Computed values

## a Si dangling bond (backed by two Ge and one O) near the interface of HfO2/SiO2 on Si0.75Ge0.25(001) strained to Si, 0.4 Å into the Si0.75Ge0.25 from interface 4, the lower (001) face of Si0.75Ge0.25 against SiO2, total charge 0, reaction: Si• + HF → Si-F + H
r²SCAN results
remark: one path at one site in one model; an end point may not be fully relaxed; not checked against measurements
reaction energy from isolated reactants to isolated products: -0.36 eV

## a Ga dangling bond (backed by three N) near the interface of Si3N4 on the polar faces of GaN, 0.6 Å into the GaN from interface 1, the Ga face, (0001), of GaN against Si3N4, total charge 0, reaction: Ga-H + HF → Ga-F + H2
RPBE results
remark: one path at one site in one model; not checked against measurements
reaction energy from isolated reactants to isolated products: -0.70 eV